Computed values

r²SCAN gives Hf1 Mn2 Pd9 (space group #123) a nearest neighbours (Mn–Pd) of 2.74 Å, a nearest neighbours (Pd–Pd) of 2.76 Å and a nearest neighbours (Hf–Pd) of 2.79 Å.